First-principles data

* Hg<sub>4</sub>SeS<sub>3</sub> (Pm): HSE06+D3(BJ) CBM effective mass 0.49 m_e
* In<sub>2</sub>SeS (Imm2), 2D sheet, 2 layers: HISS CBM effective mass 0.20 m_e